Simulation summary

DFT-PBEsol run on orthorhombic CaYAgTe₃ [Cmcm] finished: formation enthalpy = -1.15 eV atom⁻¹